According to r²SCAN, monoclinic AuSi2Y (P2_1/m, #11) has an absorption cross section per particle volume (C_abs/V) for a small sphere immersed in water, 400 to 700 nm of 12 μm²/μm³ and an absorption cross section per particle volume (C_abs/V) for a small sphere immersed in water, 700 to 1350 nm of 4.4 μm²/μm³.
At the r²SCAN level, BaAu2Al (P63/mmc) shows a calculated band gap with SOC of 0.00 eV.